Calculated properties

AlCo4Mn2Ge (space group P4/mmm, no. 123), +3% axial strain in the [001] direction | PBEsol+DMFT | largest persistent d-electron local moment in the paramagnet 3.374 μB | largest unscreened (instantaneous) d-shell local moment 3.565 μB
Cr3As2O8 (space group P-1, no. 2), cell parameters taken from Cu3As2O8 | evGW@r²SCAN | theoretical VBM–CBM gap 3.95 eV
Ga2Au2HfMg2 (space group R-3m, no. 166) | DFT-LDA | density of states within about 0.2 eV of the Fermi energy 0.388 states/eV per atom
HfS3 (space group P21/m, no. 11), +3% axial strain in the [100] direction | rev-vdW-DF2 | directionally averaged hole effective mass (harmonic mean) 0.638 m0 | energy difference ΔE with respect to the unstrained lattice 5.502 meV per atom | σ_uniaxial (tensile > 0) 2.880 GPa
Zr3CdO (space group Cmcm, no. 63) | PET-MAD-S 1.6 (machine-learned potential) | B_0 120 GPa
Cu7LiO4 (space group C2/m, no. 12) | PBEsol0 | theoretical smallest valence-to-conduction band gap at the same k-point 3.072 eV
Hg2CuTi-type CoMn2Ge, -0.75% biaxial strain parallel to (001) | DFT (PBEsol) (remark: doubtful) | density of states within about 0.2 eV of the Fermi energy 0.826 states/eV per atom | average v_F 1.232 10⁵ m/s | spin polarisation in the vicinity of the Fermi level 96.81 % | maximum local spin moment 2.633 μB | magnetocrystalline anisotropy energy E_MCA (positive favors an easy axis) 0.013 meV per atom | MAE per unit volume (positive for easy-axis anisotropy) 0.179 MJ/m³
Al4GaPAs4 (space group R3m, no. 160) | MACE-MPA-0 (machine-learned potential) | atomic volume 22.8 Å3/atom
Au2TlNaI4 (space group I222, no. 23) | DFT (r2SCAN) | atomic volume 38.0 Å3/atom
MnFeNi2 (space group Pmmm), +3% uniaxial strain along [001], other dimensions held | MEAM (force field) (remark: not the ground state) | energy difference ΔE with respect to the unstrained lattice 7.998 meV per atom | σ_uniaxial (tensile > 0) 6.997 GPa
SnCu2Cs2Te4 (space group C222, no. 21) | rSCAN (remark: doubtful: it includes the strain energy of another functional's geometry) | ΔH_f -0.55 eV atom⁻¹
Fe3PtNi2 (space group Cmmm) | DFT (PBEsol) | ΔH_f -0.11 eV atom⁻¹